We ran DFT-r2SCAN on Mg2HgAs2 (space group I41/acd) and found that its shear modulus is 21 GPa and its Young's modulus is 56 GPa.